{"formula": "Rb4GaBr5", "sg": "I4", "xc": "PET-OMat-S (machine-learned potential)", "E_f [eV/atom]": -1.62}
{"formula": "TlGaO2Cl2", "sg": "C2/c, monoclinic", "xc": "r2SCAN+D4", "calculated electronic band gap [eV]": 2.08}
{"formula": "InGa3As3Sb", "sg": "Pm", "case": "on the lattice of InGa3P3Sb", "xc": "DFT (LDA)", "calculated electronic band gap [eV]": 0.00}
{"formula": "SrCuAgSiSSe3", "sg": "P1", "case": "on the lattice of SrCuAgGeSSe3", "xc": "DFT-HSE06", "calculated smallest valence-to-conduction band gap at the same k-point [eV]": 1.828}
{"formula": "CaIn3", "sg": "Pm-3m, cubic", "xc": "PBEsol+D3(BJ)", "density of electronic states g(E) within roughly 0.2 eV on either side of the Fermi level [states/eV per atom]": 0.391, "mean Fermi velocity ⟨vF⟩ [10⁵ m/s]": 9.819}
{"formula": "Pt2CuZn5", "sg": "I4/mmm, tetragonal", "xc": "MACE-MPA-0 (machine-learned potential)", "K0 [GPa]": 134}
{"formula": "Zr2FeHg", "sg": "P4/mmm, tetragonal", "xc": "PBEsol+DMFT", "largest persistent d-electron local moment in the paramagnet [Bohr magnetons]": 0.611, "largest instantaneous d-shell moment m_inst [Bohr magnetons]": 1.807, "ratio of the quasiparticle effective mass to the band mass": 1.482}
{"formula": "Ni2AuPb", "sg": "P4/mmm, tetragonal", "xc": "DFT-PBEsol", "density of electronic states g(E) within roughly 0.2 eV on either side of the Fermi level [states/eV per atom]": 0.520, "mean Fermi velocity ⟨vF⟩ [10⁵ m/s]": 4.158, "GH [GPa]": 40.54, "Young's modulus E in the Hill approximation [GPa]": 111.7, "elastic tensor component C11 [GPa]": 230.4, "elastic tensor component C12 [GPa]": 88.24}
{"formula": "HfTi3Mo2Pt2", "sg": "I4mm, tetragonal", "case": "+2.4% (110) biaxial strain, out-of-plane dimension fixed", "xc": "DFT-PBEsol", "density of electronic states g(E) within roughly 0.2 eV on either side of the Fermi level [states/eV per atom]": 0.674, "E(ε) − E(0) [meV atom⁻¹]": 23.21, "average in-plane normal stress (+ tensile, − compressive) [GPa]": 9.260}
{"formula": "Ti7Ir", "sg": "Pm-3, cubic", "xc": "DFT-r2SCAN", "cell volume per atom [A^3/atom]": 16.3}
{"formula": "ordered VGe0.25Sn0.75", "sg": "Amm2, orthorhombic", "xc": "r2SCAN+rVV10", "density of electronic states g(E) within roughly 0.2 eV on either side of the Fermi level [states/eV per atom]": 1.085}
{"formula": "Ca2AgAu5Ga4", "sg": "Immm, orthorhombic", "xc": "r2SCAN+SOC", "E_f [eV/atom]": -0.47}
{"formula": "TaNbCN", "sg": "Pmm2, orthorhombic", "case": "at the lattice parameters of TaWCN", "xc": "DFT-HSE06", "density of electronic states g(E) within roughly 0.2 eV on either side of the Fermi level [states/eV per atom]": 0.397, "mean Fermi velocity ⟨vF⟩ [10⁵ m/s]": 4.791}
{"formula": "ScZrNi2", "sg": "Amm2, orthorhombic", "xc": "DFT-PBEsol", "density of electronic states g(E) within roughly 0.2 eV on either side of the Fermi level [states/eV per atom]": 0.715, "mean Fermi velocity ⟨vF⟩ [10⁵ m/s]": 3.204, "GH [GPa]": 36.08, "Young's modulus E in the Hill approximation [GPa]": 98.87, "direction-averaged Drude plasma frequency [eV]": 3.776, "direction-averaged ρλ [10⁻¹⁶ Ω m²]": 13.23}
{"formula": "CoPt3Al4", "sg": "R3, rhombohedral", "xc": "DFT-r2SCAN", "density of electronic states g(E) within roughly 0.2 eV on either side of the Fermi level [states/eV per atom]": 0.584}
{"formula": "CdMg3Se3Te", "sg": "R3m, rhombohedral", "xc": "SevenNet-l3i5 (machine-learned potential)", "elastic tensor component C44 [GPa]": 14.19, "Poisson's ratio (Voigt–Reuss–Hill average)": 0.326, "isotropic aggregate VP [km/s]": 4.016, "transverse wave speed cT in a polycrystalline solid [km/s]": 2.040, "Debye temperature ΘD from the average sound velocity [K]": 220.6}